First-principles data

formula  symmetry  case  method  result
VCrAl4  P6422  non-spin-polarized  DFT-r2SCAN  density 4.08 g/cm³; cohesive energy 3.73 eV/atom; states at Fermi level 1.044 per eV per atom
LaMoO3  Pnma  -  DFT-HSE06  magnetic moment 0.00 μB per atom
Cu2NiIn  P4mm  -  DFT-r2SCAN  volume 13.4 Å³ per atom
Cu2Mg2O3  P-4m2  -  DFT-r2SCAN  magnetic moment 0.02 μB per atom